First-principles data

Task: estimate the DFT-PBEsol result for rhombohedral HfTaV2O6 in R3.
Answer: V/N 11 Å³ per atom